DFT results

Crystal; Space group; Case; Method; Remark; HSE06 migration barrier of interstitial H along the lowest-energy path [eV]
CaHoGaO4; Pnma; ion: H, by: interstitial, directions: 1; a search for hops corrected in HSE06 (with a learned potential, which alone relaxed some or all structures); here with no correction for the supercell's size; 0.366
monoclinic FeTiO3; Cc; ion: H, by: interstitial, directions: 1; a search for hops corrected in HSE06 (with a learned potential, which alone relaxed some or all structures); -; 0.471